compound & symmetry & case & functional & result \\
\hline
Al4NP2As & P3m1 & - & HSE06 & calculated minimum direct band gap 0.593 eV \\
Fe5Co2Pt2Ni & P4mm, no. 99 & +2.4% biaxial strain in the (100) plane & PBEsol & magnetization M 1.9 Bohr magnetons per atom \\